calcium indium germanide Ca3In4Ge2 (No. 189) / r²SCAN / ħω_p: 3.73 eV / root-mean-square Fermi velocity: 6.04 ×10⁵ m/s / ρ_0λ product: 23.2 ×10⁻¹⁶ Ω m² / lowest Drude plasma frequency: 3.63 eV / largest principal plasma frequency: 3.78 eV / ρ_0λ along the best axis: 22.9 ×10⁻¹⁶ Ω m²
intermetallic CaLaIn2 (No. 123) / r²SCAN / ħω_p: 4.21 eV / root-mean-square Fermi velocity: 6.12 ×10⁵ m/s / ρ_0λ product: 17.9 ×10⁻¹⁶ Ω m² / lowest Drude plasma frequency: 4.14 eV / largest principal plasma frequency: 4.36 eV / ρ_0λ along the best axis: 15.4 ×10⁻¹⁶ Ω m²
intermetallic Sc4Co3Al16 (No. 123) / r²SCAN / ħω_p: 2.59 eV / root-mean-square Fermi velocity: 4.21 ×10⁵ m/s / ρ_0λ product: 33.8 ×10⁻¹⁶ Ω m² / lowest Drude plasma frequency: 1.56 eV / largest principal plasma frequency: 2.97 eV / ρ_0λ along the best axis: 27.0 ×10⁻¹⁶ Ω m²
yttrium cobalt indium silicide Y3CoIn3Si2 (No. 189) / r²SCAN / ħω_p: 2.54 eV / root-mean-square Fermi velocity: 4.85 ×10⁵ m/s / ρ_0λ product: 38.5 ×10⁻¹⁶ Ω m² / lowest Drude plasma frequency: 2.53 eV / largest principal plasma frequency: 2.56 eV / ρ_0λ along the best axis: 36.4 ×10⁻¹⁶ Ω m²
intermetallic ScNiZn (No. 62) / r²SCAN / ħω_p: 3.91 eV / root-mean-square Fermi velocity: 4.20 ×10⁵ m/s / ρ_0λ product: 14.4 ×10⁻¹⁶ Ω m² / lowest Drude plasma frequency: 2.69 eV / largest principal plasma frequency: 4.88 eV / ρ_0λ along the best axis: 9.09 ×10⁻¹⁶ Ω m²
Y2Ru3Si5 (P4/mnc) / r²SCAN / ħω_p: 1.68 eV / root-mean-square Fermi velocity: 2.87 ×10⁵ m/s / ρ_0λ product: 52.5 ×10⁻¹⁶ Ω m² / lowest Drude plasma frequency: 1.45 eV / largest principal plasma frequency: 2.06 eV / ρ_0λ along the best axis: 36.9 ×10⁻¹⁶ Ω m²
zirconium platinum antimonide Zr6PtSb2 (No. 189) / r²SCAN / ħω_p: 3.22 eV / root-mean-square Fermi velocity: 3.63 ×10⁵ m/s / ρ_0λ product: 17.9 ×10⁻¹⁶ Ω m² / lowest Drude plasma frequency: 1.80 eV / largest principal plasma frequency: 4.96 eV / ρ_0λ along the best axis: 7.69 ×10⁻¹⁶ Ω m²
Pt4SnSi (R-3m) / r²SCAN / ħω_p: 6.18 eV / root-mean-square Fermi velocity: 11.9 ×10⁵ m/s / ρ_0λ product: 15.6 ×10⁻¹⁶ Ω m² / lowest Drude plasma frequency: 5.84 eV / largest principal plasma frequency: 6.35 eV / ρ_0λ along the best axis: 15.0 ×10⁻¹⁶ Ω m²
Y5Mg4Pd2 (Pbam) / r²SCAN / ħω_p: 2.24 eV / root-mean-square Fermi velocity: 2.30 ×10⁵ m/s / ρ_0λ product: 24.7 ×10⁻¹⁶ Ω m² / lowest Drude plasma frequency: 2.00 eV / largest principal plasma frequency: 2.64 eV / ρ_0λ along the best axis: 20.8 ×10⁻¹⁶ Ω m²
intermetallic BaPd2Ga (No. 194) / r²SCAN / ħω_p: 4.48 eV / root-mean-square Fermi velocity: 6.16 ×10⁵ m/s / ρ_0λ product: 16.1 ×10⁻¹⁶ Ω m² / lowest Drude plasma frequency: 1.69 eV / largest principal plasma frequency: 5.36 eV / ρ_0λ along the best axis: 11.6 ×10⁻¹⁶ Ω m²
intermetallic Co3Cu2Ga8 (No. 65) / r²SCAN / ħω_p: 4.73 eV / root-mean-square Fermi velocity: 6.00 ×10⁵ m/s / ρ_0λ product: 13.9 ×10⁻¹⁶ Ω m² / lowest Drude plasma frequency: 4.39 eV / largest principal plasma frequency: 5.12 eV / ρ_0λ along the best axis: 11.9 ×10⁻¹⁶ Ω m²
intermetallic Ba6Ga5 (No. 71) / r²SCAN / ħω_p: 1.59 eV / root-mean-square Fermi velocity: 3.09 ×10⁵ m/s / ρ_0λ product: 68.0 ×10⁻¹⁶ Ω m² / lowest Drude plasma frequency: 1.15 eV / largest principal plasma frequency: 1.90 eV / ρ_0λ along the best axis: 48.1 ×10⁻¹⁶ Ω m²
intermetallic TiNi3Zn2 (No. 164) / r²SCAN / ħω_p: 3.26 eV / root-mean-square Fermi velocity: 3.11 ×10⁵ m/s / ρ_0λ product: 15.2 ×10⁻¹⁶ Ω m² / lowest Drude plasma frequency: 2.44 eV / largest principal plasma frequency: 3.60 eV / ρ_0λ along the best axis: 12.5 ×10⁻¹⁶ Ω m²
lanthanum copper gold arsenide La2Cu3AuAs4 (No. 115) / r²SCAN / ħω_p: 3.83 eV / root-mean-square Fermi velocity: 8.16 ×10⁵ m/s / ρ_0λ product: 29.9 ×10⁻¹⁶ Ω m² / lowest Drude plasma frequency: 1.05 eV / largest principal plasma frequency: 4.64 eV / ρ_0λ along the best axis: 20.9 ×10⁻¹⁶ Ω m²
intermetallic Sr5MgIn4 (No. 123) / r²SCAN / ħω_p: 4.54 eV / root-mean-square Fermi velocity: 6.91 ×10⁵ m/s / ρ_0λ product: 17.3 ×10⁻¹⁶ Ω m² / lowest Drude plasma frequency: 3.63 eV / largest principal plasma frequency: 4.94 eV / ρ_0λ along the best axis: 15.1 ×10⁻¹⁶ Ω m²
intermetallic MnFePd6 (No. 123) / r²SCAN / ħω_p: 5.50 eV / root-mean-square Fermi velocity: 5.14 ×10⁵ m/s / ρ_0λ product: 10.7 ×10⁻¹⁶ Ω m² / lowest Drude plasma frequency: 5.45 eV / largest principal plasma frequency: 5.53 eV / ρ_0λ along the best axis: 10.4 ×10⁻¹⁶ Ω m²
intermetallic Sr4TlSn3 (No. 25) / r²SCAN / ħω_p: 2.17 eV / root-mean-square Fermi velocity: 4.96 ×10⁵ m/s / ρ_0λ product: 55.5 ×10⁻¹⁶ Ω m² / lowest Drude plasma frequency: 0.68 eV / largest principal plasma frequency: 3.13 eV / ρ_0λ along the best axis: 27.8 ×10⁻¹⁶ Ω m²
intermetallic MoPt6Ga (No. 123) / r²SCAN / ħω_p: 3.28 eV / root-mean-square Fermi velocity: 3.40 ×10⁵ m/s / ρ_0λ product: 17.9 ×10⁻¹⁶ Ω m² / lowest Drude plasma frequency: 2.46 eV / largest principal plasma frequency: 3.62 eV / ρ_0λ along the best axis: 15.4 ×10⁻¹⁶ Ω m²
YRu2Al2B (P4/mmm) / r²SCAN / ħω_p: 3.86 eV / root-mean-square Fermi velocity: 4.69 ×10⁵ m/s / ρ_0λ product: 16.5 ×10⁻¹⁶ Ω m² / lowest Drude plasma frequency: 3.66 eV / largest principal plasma frequency: 4.22 eV / ρ_0λ along the best axis: 15.2 ×10⁻¹⁶ Ω m²
intermetallic Sc5FeCu4 (No. 123) / r²SCAN / ħω_p: 4.75 eV / root-mean-square Fermi velocity: 4.25 ×10⁵ m/s / ρ_0λ product: 10.1 ×10⁻¹⁶ Ω m² / lowest Drude plasma frequency: 3.96 eV / largest principal plasma frequency: 5.10 eV / ρ_0λ along the best axis: 8.66 ×10⁻¹⁶ Ω m²
intermetallic BaLaIr (No. 166) / r2SCAN+rVV10 / ħω_p: 2.60 eV / root-mean-square Fermi velocity: 4.48 ×10⁵ m/s / ρ_0λ product: 33.8 ×10⁻¹⁶ Ω m² / lowest Drude plasma frequency: 2.27 eV / largest principal plasma frequency: 2.75 eV / ρ_0λ along the best axis: 30.3 ×10⁻¹⁶ Ω m²
MnTaS4 (C2/m) / r2SCAN+rVV10 / ħω_p: 2.40 eV / root-mean-square Fermi velocity: 3.90 ×10⁵ m/s / ρ_0λ product: 35.4 ×10⁻¹⁶ Ω m² / lowest Drude plasma frequency: 1.19 eV / largest principal plasma frequency: 3.25 eV / ρ_0λ along the best axis: 20.0 ×10⁻¹⁶ Ω m²
niobium palladium germanide NbPd4Ge (No. 15) / r²SCAN / ħω_p: 2.88 eV / root-mean-square Fermi velocity: 2.98 ×10⁵ m/s / ρ_0λ product: 19.4 ×10⁻¹⁶ Ω m² / lowest Drude plasma frequency: 2.29 eV / largest principal plasma frequency: 3.28 eV / ρ_0λ along the best axis: 14.9 ×10⁻¹⁶ Ω m²
silver selenide Ag5Se (No. 189) / r²SCAN / ħω_p: 3.91 eV / root-mean-square Fermi velocity: 7.90 ×10⁵ m/s / ρ_0λ product: 25.7 ×10⁻¹⁶ Ω m² / lowest Drude plasma frequency: 3.39 eV / largest principal plasma frequency: 4.78 eV / ρ_0λ along the best axis: 16.8 ×10⁻¹⁶ Ω m²
cobalt manganese sulfide CoMn5S8 (No. 216) / r²SCAN / ħω_p: 1.71 eV / root-mean-square Fermi velocity: 2.23 ×10⁵ m/s / ρ_0λ product: 42.4 ×10⁻¹⁶ Ω m² / spin polarization P of the electric current: 100 %
rhodium zinc antimonide Rh6Zn5Sb (No. 71) / r²SCAN / ħω_p: 5.13 eV / root-mean-square Fermi velocity: 6.82 ×10⁵ m/s / ρ_0λ product: 13.6 ×10⁻¹⁶ Ω m² / lowest Drude plasma frequency: 4.77 eV / largest principal plasma frequency: 5.34 eV / ρ_0λ along the best axis: 12.7 ×10⁻¹⁶ Ω m²
intermetallic Sc2MgGa (No. 225) / r²SCAN / ħω_p: 3.01 eV / root-mean-square Fermi velocity: 3.24 ×10⁵ m/s / ρ_0λ product: 18.5 ×10⁻¹⁶ Ω m²
manganese selenide MnSe2 (No. 64) / r2SCAN+rVV10 / ħω_p: 2.02 eV / root-mean-square Fermi velocity: 3.57 ×10⁵ m/s / ρ_0λ product: 45.4 ×10⁻¹⁶ Ω m² / lowest Drude plasma frequency: 1.84 eV / largest principal plasma frequency: 2.23 eV / ρ_0λ along the best axis: 37.4 ×10⁻¹⁶ Ω m²
intermetallic TiNb2Ir3 (No. 65) / r²SCAN / ħω_p: 5.29 eV / root-mean-square Fermi velocity: 4.55 ×10⁵ m/s / ρ_0λ product: 9.37 ×10⁻¹⁶ Ω m² / lowest Drude plasma frequency: 4.14 eV / largest principal plasma frequency: 5.80 eV / ρ_0λ along the best axis: 7.67 ×10⁻¹⁶ Ω m²
Zr4MnFe3 (P4/mmm) / r²SCAN / ħω_p: 4.76 eV / root-mean-square Fermi velocity: 3.96 ×10⁵ m/s / ρ_0λ product: 9.84 ×10⁻¹⁶ Ω m² / lowest Drude plasma frequency: 4.10 eV / largest principal plasma frequency: 5.05 eV / ρ_0λ along the best axis: 8.26 ×10⁻¹⁶ Ω m²
intermetallic Sc5MgCo4 (No. 123) / r²SCAN / ħω_p: 3.79 eV / root-mean-square Fermi velocity: 5.13 ×10⁵ m/s / ρ_0λ product: 19.7 ×10⁻¹⁶ Ω m² / lowest Drude plasma frequency: 3.39 eV / largest principal plasma frequency: 3.97 eV / ρ_0λ along the best axis: 16.7 ×10⁻¹⁶ Ω m²
scandium silver germanide ScAgGe2 (No. 123) / r²SCAN / ħω_p: 6.20 eV / root-mean-square Fermi velocity: 7.83 ×10⁵ m/s / ρ_0λ product: 10.6 ×10⁻¹⁶ Ω m² / lowest Drude plasma frequency: 6.04 eV / largest principal plasma frequency: 6.50 eV / ρ_0λ along the best axis: 9.18 ×10⁻¹⁶ Ω m²